- Σ31 (7-32)[11-2] symmetric tilt grain boundary in diamond-cubic Si: DFT (PBEsol) (remark: from thin grains and few k-points, so it can be tenths of an eV off; may depend on the cell's size) highest filled level measured from the bulk valence band maximum -0.14 eV, lowest empty level relative to the bottom of the bulk conduction band 0.18 eV
- Σ13 (320)[001] symmetric tilt grain boundary in diamond-cubic C: DFT (PBEsol) (remark: from thin grains and few k-points, so it can be tenths of an eV off) highest filled level measured from the bulk valence band maximum -0.07 eV, lowest empty level relative to the bottom of the bulk conduction band -0.65 eV